Computed values

Compound & Space group & Method & Result \\
\hline
Sc$_{3}$RuB$_{7}$ & Cmcm & r2SCAN & ε″ (interband, 3 eV) 14; ε″ (interband, 5 eV) 8.9 \\
K2Ag & P6/mmm & r2SCAN & ε″ (interband, 0.5 eV) 4.8; ε″ (interband, 0.75 eV) 7.0; ε″ (interband, 1 eV) 14; ε″ (interband, 1.25 eV) 9.2; ε″ (interband, 1.5 eV) 8.6; ε″ (interband, 2 eV) 9.2 \\
BaRu3Ge6 & Cmcm & r2SCAN & ε″ (interband, 3 eV) 16; ε″ (interband, 5 eV) 11 \\
YTiFe$_{4}$ & F$\bar{4}$3m & r2SCAN & ε″ (interband, 3 eV) 15; ε″ (interband, 5 eV) 6.6 \\
Ti$_{2}$NiPdCu$_{2}$Al$_{2}$ & P$\bar{4}$m2 & r2SCAN & ε″ (interband, 3 eV) 12; ε″ (interband, 5 eV) 11 \\
La2RuIrB2N2 & P-4m2 & r2SCAN & ε″ (interband, 3 eV) 10; ε″ (interband, 5 eV) 6.5 \\
Tl$_{4}$N$_{2}$Br$_{5}$ & C2/m & r²SCAN+rVV10 & ε″ (interband, 3 eV) 0.77; ε″ (interband, 5 eV) 6.6 \\
SrGa$_{2}$Ge$_{2}$ & Pnma & r2SCAN & ε″ (interband, 3 eV) 24; ε″ (interband, 5 eV) 7.4 \\
Y$_{3}$Rh$_{2}$Pt & P4/mmm & r2SCAN & ε″ (interband, 0.5 eV) 68; ε″ (interband, 0.75 eV) 52; ε″ (interband, 1 eV) 25; ε″ (interband, 1.25 eV) 18; ε″ (interband, 1.5 eV) 14; ε″ (interband, 2 eV) 9.1 \\
ZrNbCo & Fddd & r2SCAN & ε″ (interband, 3 eV) 20; ε″ (interband, 5 eV) 11 \\
Ni$_{2}$MnAl & I4/mmm & r2SCAN & ε″ (interband, 0.5 eV) 8.1; ε″ (interband, 0.75 eV) 8.6; ε″ (interband, 1 eV) 7.2; ε″ (interband, 1.25 eV) 6.0; ε″ (interband, 1.5 eV) 8.1; ε″ (interband, 2 eV) 12 \\
TaV$_{2}$Sn & P4/mmm & r2SCAN & ε″ (interband, 0.5 eV) 24; ε″ (interband, 0.75 eV) 26; ε″ (interband, 1 eV) 31; ε″ (interband, 1.25 eV) 30; ε″ (interband, 1.5 eV) 29; ε″ (interband, 2 eV) 28 \\